DFT results

r2SCAN meta-GGA predicts that orthorhombic MgNb2O5 (Cmcm) has a calculated E_gap of 0.32 eV. r2SCAN+rVV10 gives tetragonal V2PdSi2 (P4/mbm) (-2.25% biaxial strain parallel to (001)) a calculated E_gap of 0.00 eV. DFT (PBEsol) predicts that tetragonal Hf2Ir2Co2InGa (P-4m2) (P-4m2 configuration, 33% heteroatomic pairs) has an a of 4.556 Å, a c-axis lattice parameter of 5.879 Å, a density of 14.21 g/cc and a nearest-neighbor distance averaged over all atoms of 2.686 Å. PET-OMat-S (machine-learned potential) gives V5Cr3 (P4/mmm) (+1% uniaxial strain along [110]) a strain energy of 0.181 meV atom⁻¹ and a uniaxial stress (tension positive) of 0.454 GPa. DFT (PBEsol) gives rhombohedral Lu2TeS (R3m) a mean atomic volume of 22.1 Å^3/atom. PET-OMat-S (machine-learned potential) gives trigonal Cs3BiAs6Se12 (P-3) a softest optical mode frequency at q = 0 (negative if unstable) of 22.72 1/cm. mBJ gives triclinic Ag4In4S6TeSe (P1) an effective mass of electrons of 0.20 m0. HSE06+D3(BJ) predicts that monoclinic C2H5Cl (P2_1/c) (pressurized to 2 GPa) has a calculated smallest valence-to-conduction band gap at the same k-point of 7.265 eV. DFT (PBEsol) gives Pt2ZnPb2 (P-3m1) a density of 13.51 g/cc, a nearest-neighbor distance averaged over all atoms of 2.700 Å, an a of 4.303 Å, a c-axis lattice parameter of 6.669 Å and an average nearest-neighbor distance at the 11-coordinate Pb site of 3.209 Å. vdW-DF2 gives orthorhombic Mg6ZnAl (Cmmm) (Cmmm ordering) a density of states within about 0.4 eV of the Fermi energy of 0.400 states/eV per atom. r2SCAN meta-GGA gives orthorhombic TiMn2B4 (Immm) a magnetic moment of 0.66 μB per atom. PBEsol+DMFT gives trigonal HfV2SSe5 (P3m1) a largest long-lived d-shell local moment in the paramagnetic state of 0.995 μ_B, a max. instantaneous d moment of 1.984 μ_B and a quasiparticle mass renormalization of 1.852. DFT (PBEsol) predicts that Ga4Al3P4As3 (Imm2) has a mean atomic volume of 21.3 Å^3/atom. rev-vdW-DF2 predicts that B1 CdO (using the CaO cell parameters) has an elastic tensor component C44 of 45.66 GPa, a Voigt-Reuss-Hill Poisson ratio ν_VRH of 0.331, a longitudinal sound speed in the polycrystalline material of 4.669 km/s, a transverse sound velocity v_t of the polycrystalline aggregate of 2.347 km/s and a Debye temperature from elastic constants of 325.1 K. Measurements on unstrained CdO (NaCl type, Fm-3m) find a Debye temperature of 255 K (298 K, diffraction, X-ray Debye-Waller factors). SCAN gives rhombohedral CaSc2FeO6 (R-3) a magnetic moment of 0.20 μB per atom. DFT (PBEsol) gives Y4CuSeS2 (P2/m) a density of states within about 0.2 eV of the Fermi energy of 0.568 states/eV per atom.